DFT (PBE) gives GeHgTe2 (space group #166) a DOS within ~0.2 eV of EF of 0.410 states/eV per atom, an average vF of 7.751 10⁵ m/s, a Hill-averaged shear modulus GH of 19.10 GPa, a Young's modulus (Voigt–Reuss–Hill average) of 50.64 GPa, an elastic stiffness c11 of 75.15 GPa and an elastic stiffness c12 of 32.06 GPa.
DFT (PBE) predicts that Sr2PH (space group #123) has a DOS within ~0.2 eV of EF of 0.047 states/eV per atom, a Hill-averaged shear modulus GH of 26.31 GPa, a Young's modulus (Voigt–Reuss–Hill average) of 64.40 GPa, an elastic stiffness c11 of 87.28 GPa, an elastic stiffness c12 of 30.59 GPa and an elastic stiffness c13 of 6.30 GPa.
DFT-LDA gives Mn6PtNiN2 (space group #123) a DOS within ~0.2 eV of EF of 1.157 states/eV per atom.
DFT (PBEsol) gives hcp Sc (space group #194) a DOS within ~0.2 eV of EF of 1.909 states/eV per atom, an average vF of 2.481 10⁵ m/s, a direction-averaged Drude plasma frequency of 3.940 eV, a free-carrier plasma energy in the ab plane of 3.219 eV, an unscreened plasma frequency along c of 5.085 eV and an orientation-averaged ρλ product of 8.739 10⁻¹⁶ Ω m².
r2SCAN meta-GGA gives HfNbTi2Si4 (space group #47) (pressure: 5 GPa) a DOS within ~0.2 eV of EF of 0.493 states/eV per atom.
DFT (PBE) predicts that ScFeTe3 (space group Pm-3m) has a DOS within ~0.2 eV of EF of 1.530 states/eV per atom, a spin polarization P close to the Fermi level of -51.59 % and a maximum spin magnetic moment on a single atom of 2.132 μ_B.
DFT (PBE) gives ScZrVMn (space group #47) (remark: not the ground state) a DOS within ~0.2 eV of EF of 1.270 states/eV per atom, an average vF of 2.268 10⁵ m/s, a spin polarization P close to the Fermi level of -52.79 % and a maximum spin magnetic moment on a single atom of 2.709 μ_B.
DFT (PBE) predicts that Y2Hf3C4P (space group #160) (in the unit cell of Sc2Hf3C4P) has a DOS within ~0.2 eV of EF of 0.277 states/eV per atom.
DFT (PBE) gives Fe3AlSi (space group #221) (remark: doubtful) a DOS within ~0.2 eV of EF of 0.597 states/eV per atom and a spin polarization P close to the Fermi level of 0.58 %.
r²SCAN+rVV10 predicts that Sb2Ga3As5 (space group #8) (remark: doubtful: the cells may differ in a second way, such as a distortion that only some of them made, so their differences needn't come from the stated change) has a DOS within ~0.2 eV of EF of 0.236 states/eV per atom.
WC predicts that HfNbO4 (space group #115) (-3% [100] uniaxial strain) has a DOS within ~0.2 eV of EF of 0.657 states/eV per atom.
PBE+D3(BJ) predicts that ScB3N4 (space group #25) has a DOS within ~0.2 eV of EF of 0.136 states/eV per atom.
r2SCAN meta-GGA gives HfZr2Nb2N5 (space group #160) a DOS within ~0.2 eV of EF of 0.356 states/eV per atom.
AM05 gives ZrCr4N5 (space group R-3m) a DOS within ~0.2 eV of EF of 0.756 states/eV per atom, a spin polarization P close to the Fermi level of 57.04 % and a maximum spin magnetic moment on a single atom of 2.509 μ_B.
r2SCAN meta-GGA predicts that OsIrS4 (space group #10) (in the unit cell of OsIrSe4) has a DOS within ~0.2 eV of EF of 0.923 states/eV per atom.
r2SCAN meta-GGA predicts that NbN (space group #186) has a DOS within ~0.2 eV of EF of 0.255 states/eV per atom, an average vF of 3.239 10⁵ m/s and a ΔE relative to the WC-type structure of 432.8 meV/atom.